Calculated properties

DFT-r2SCAN predicts that Mg5As3O12F [P63/m] has a vertical energy gap from the conduction band edge to the next band up of 2.10 eV, a minimum splitting between the top two valence bands near the VBM of 0.00 eV, a lowest hole effective mass in any crystal direction of 3.80 m₀, a m_h* along the heaviest direction of 15.31 m₀, an energy separation between the VBM and the opposite-spin valence band edge of 0.00 eV and a VB1–VB2 splitting at the VBM of 0.00 eV. an optimally tuned hybrid (PBE-based) gives MgBe2Te3 (magnesium beryllium telluride) [Cc] an optimally tuned short-range exact-exchange fraction of 41.3 % and a Wannier function spread (tuning orbital) of 2.82 Å². AMSET without the carriers' screening of phonons (r2SCAN's bands fitted to HSE06's, with spin-orbit coupling) predicts that BaSr2AlO4F [I4/mcm] has a POP share of the total electron scattering rate at 600 K (pure crystal) of 99 %, a thermoelectric power factor (PF) anisotropy ratio, best/worst axis, with electron doping optimised for the best axis (AMSET, T = 600 K) of 1.6, an n-type PF_max at 600 K (AMSET, best axis) of 4.6 μW/(cm K²), a σ (AMSET, n_e = 10¹⁹ cm⁻³, T = 600 K) of 9 S/cm and a μ_e (n = 10¹⁹ cm⁻³, 600 K, AMSET) of 5 cm²/(V s). DFT-r2SCAN predicts that KCuZrSe3 (potassium copper zirconium selenide) [Cmcm] has an atomic volume of 24.3 Å³/atom. r2SCAN+rVV10 predicts that InGeSe [R-3m] has a Debye average elastic wave velocity (v_m) of 2.09 km s⁻¹, a max. P-wave velocity V_P over all directions of 4.08 km s⁻¹, a minimum sound velocity over all directions of 1.51 km s⁻¹, a longitudinal acoustic impedance of the polycrystalline aggregate of 18.3 MRayl and a minimum lattice thermal conductivity at 300 K (Cahill model) of 0.43 W/mK. r2SCAN with the gap of HSE06, with independent particles predicts that Pb5ZrTi4O15 (lead zirconium titanium oxide) [Cmm2] has a highest principal refractive index n_max (λ → ∞) of 2.33 and an effective single-oscillator energy of 7.8 eV. AMSET without the carriers' screening of phonons (r2SCAN's bands fitted to HSE06's, with spin-orbit coupling) gives BiScS3 (bismuth scandium sulfide) [Pnma] (temperature: 600, bands: hse06, carriers: holes, doping: 19) a μ_p at 600 K from AMSET of 4 cm²/(V s), a hole drift mobility along the second-best axis at T = 600 K from AMSET of 5 cm²/(V s), a ratio of POP to total scattering rate for holes in the pristine crystal at T = 600 K of 99 %, a polar optical phonon scattering rate of holes in the pure crystal at 600 K of 321.8 per ps, an AMSET carrier mobility at a p-type doping level of 10¹⁹ cm⁻³ and T = 600 K of 4 cm²/(V s) and a σ (p = 10¹⁹ cm⁻³, 600 K, AMSET) of 6 S/cm. DFT-r2SCAN gives Y2TiO5 [Cmc21] a formation energy per atom of -3.63 eV atom⁻¹.